Computed values

We ran PBEsol on Y substituting for Ba in tetragonal Ti2LaBaO6 (P4/mmm, no. 123) (1 in every 4 substituted) and found that its substitutional energy is 1.0 eV. When As substituting for Ge (5-fold site) in orthorhombic Au4MgBa2Ge3 (C222, no. 21) (1 in every 9 substituted) is calculated with PET-OMat-S (machine-learned potential), the substitutional energy is -0.3 eV.